First-principles data

With scalar-relativistic r2SCAN, we obtain for the Tc–Pt pair (neutral atoms, isolated) (lowest state found, impact parameter b = 0, vs. E_cm) (remark: not checked against measurements; r2SCAN's free Tc atom has a configuration that isn't the lowest in CCSD(T); lacks spin-orbit coupling, which matters here) a distance of closest approach (at 1 eV) of 1.787 Å, a distance of closest approach (at 3 eV) of 1.730 Å, a distance of closest approach (at 10 eV) of 1.603 Å, a distance of closest approach (at 30 eV) of 1.414 Å and a distance of closest approach (at 100 eV) of 1.182 Å.
With r2SCAN-D4/SMD//B3LYP-D4, we obtain for the silicon nitride wet-etch step in which H2O cleaves the Si-N bond of the model cluster Si(NHSiH3)2F-NHSiH3 in aqueous solution (extra explicit H2O: 3, medium: pure water, mechanism: associative) (remark: this method missed its lab check; the change with temperature is unreliable; ωB97M-V's Si-N barriers are far below those from measured etch rates) a log10 of the Eyring rate per bond in s⁻¹ (80 °C, in pure water) of 3.7 and a log10 of the Eyring rate per bond in s⁻¹ (160 °C, in pure water) of 3.6.
With harmonic transition-state theory on rev-vdW-DF2, we obtain for the decomposition of surface-bound Al(CH3)3F to surface-bound Al(CH3)2F and CH3 on aluminum-terminated RuAl(100) (remark: this method missed its lab check on barriers; the saddle has no imaginary mode on a rigid slab) a log10 of the forward rate constant in s⁻¹ (200 °C) of 11.4, a log10 of the forward rate constant in s⁻¹ (300 °C) of 11.6, a log10 of the forward rate constant in s⁻¹ (400 °C) of 11.7 and a log10 of the backward rate constant in s⁻¹ (300 °C, per site at unit coverages) of 8.7.
Calculations on the gas-phase reaction TaHI4 → TaI3 + HI with ωB97M-V (remark: spin-contaminated) yield a magnitude of the transition state's imaginary frequency of 102 cm-1, a Ta-H distance in the transition state (breaking bond) of 2.171 Å, a Ta-I distance in the transition state (breaking bond) of 3.722 Å and a I-H distance in the transition state (forming bond) of 1.716 Å.